Calculated properties

Within r2SCAN+SOC, Na2ThP2 (space group P-3m1) is found to have an electron band mass of 0.67 m₀.
Within rev-vdW-DF2, the lanthanum tin bromide La₂SnBr₂ (space group P-3m1) is found to have a mean atomic volume of 34.9 Å3/atom.